Ge1 N8 Si2 Sn3 [Cm] (at 2.5 GPa) was studied in PET-OMAD-S (machine-learned potential), where its average volume per atom equals 11 A^3/atom.

La1 Mn2 [Fd3̄m] was studied in DFT-PBEsol (remark: not the ground state), where its average volume per atom equals 17 A^3/atom.

μ-Ta₇Co₆ (at 3 GPa) was studied in PET-MAD-S 1.6 (machine-learned potential), where its average volume per atom equals 14 A^3/atom.

Within HSE06+D3, hafnium trisulfide [Cmcm] (+1% biaxial strain in the (010) plane) is found to have a calculated E_gap of 1.8 eV. In the lab, unstrained HfS3 (ZrSe3 type, P21/m) shows an optical gap of 1.95 eV (diffuse reflectance spectroscopy).

silver thiophosphate [I4̄2m] (-3% biaxial strain in the (001) plane) was studied in DFT-HSE06, where its perpendicular strain ε⊥ along the (001) normal equals 4.169 %.

Os2 S1 Sb2 Te1 [P1̄] (-1.2% uniaxial strain along [010]) was studied in DFT-r2SCAN, where its hole effective mass mh* harmonically averaged over directions equals 0.628 m0, its strain energy equals 2.099 meV per atom and its uniaxial stress (+ tensile, − compressive) equals -2.697 GPa.

Within vdW-DF-C09, La2 O6 Pb1 Ti1 [R3] (remark: doubtful: it includes the strain energy of another functional's geometry) is found to have a heat of formation of -3.2 eV per atom.

LiNbO3-type zinc metatitanate [R3c] was studied in DFT-PBEsol, where its heat of formation equals -2.5 eV per atom. Experimentally, ZnTiO3 (R-3) has a formation enthalpy of -309.1 kcal/mol, or -2.681 eV/atom (298 K).